Q: What does HSE06 give for a C(S) center in luzonite Cu3AsS4 (site fraction 1/16)?
A: The density of states within about 0.4 eV of the Fermi level is 0.172 states/eV per atom.

Task: estimate the N12 result for a V(P)^0 center (site 2 of 4) in ordered InP0.5As0.5 (Cm) (32 atoms per supercell, pure elements as reference) (remark: doubtful: it includes the strain energy of another functional's geometry).
Answer: defect formation energy 2.58 eV

Task: estimate the HSE06 result for a (001) film of FeCoNi (about 11 Å thick (on the ordered crystal's own axes), with Al for the outermost Fe).
Answer: spin polarisation near the Fermi level -12.58 % and largest spin moment on one atom 3.180 μB

Q: What does r²SCAN+rVV10 give for the (110) surface of Ta3Au (P4/mmm) (7.1 Å film)?
A: The density of states within about 0.2 eV of the Fermi level is 0.957 states/eV per atom.

Task: estimate the r2SCAN result for the Co-Pd-Pt-Ni compound Co4Pd5PtNi2 (P1).
Answer: density of states within about 0.4 eV of the Fermi level 0.860 states/eV per atom, spin polarisation near the Fermi level -64.91 %, largest spin moment on one atom 2.173 μB and energy of mixing from Co2Pd3Ni and Co2Pt3Ni in the Cm structure -0.477 meV/atom

Q: What does PBEsol give for a Sn(Al) center (site 2 of 7) in W-Al compound WAl4 (Cm) (site fraction 1/24)?
A: The density of states within about 0.4 eV of the Fermi level is 0.282 states/eV per atom.

Q: What does LDA (VWN) give for the Sc-Ir-Ni-Pt compound Sc2IrNi2Pt (C2/m)?
A: The calculated band gap is 0.00 eV.

Q: What does HSE12 give for the (10-10) surface of potassium iron molybdenum oxide KFeMo2O8 (P-3m1) (4.9 Å slab) (remark: doubtful: the cell's symmetry or starting geometry may have kept it from a lower structure)?
A: The calculated band gap is 3.06 eV.